DFT results

* PrRbSe₂ (R3̄m, rhombohedral), under an applied pressure of 1.5 GPa: r2SCAN meta-GGA (remark: doubtful: the run may have ended in a false, metastable or unconverged electronic or spin state) N(E) within ~0.2 eV of E_F 2.161 states/eV per atom, average Fermi velocity 0.436 10⁵ m/s, maximum site-projected spin moment 1.923 μ_B
* Ta (Im-3m): LAK N(E) within ~0.2 eV of E_F 1.213 states/eV per atom, average Fermi velocity 6.156 10⁵ m/s
* CrW₂HfN₂ (P4mm, tetragonal): optB88-vdW N(E) within ~0.2 eV of E_F 0.362 states/eV per atom
* SnSTe (P3m1): r2SCAN+D3(BJ) N(E) within ~0.2 eV of E_F 0.232 states/eV per atom